DFT-HSE06 predicts that a substitutional Ag impurity at the Zn site (Ag<sub>Zn</sub>) in ordered ZnSe<sub>0.25</sub>S<sub>0.75</sub> (P-43m) (atomically ordered alloy) has a nearest-neighbor Ag-S distance (charge state 0) of 2.44 Å, a magnitude of the Ag displacement from its lattice site for defect charge 0 of 0.12 Å, a nearest-neighbor Ag-S distance (charge state -1) of 2.47 Å and a magnitude of the Ag displacement from its lattice site for defect charge -1 of 0.12 Å.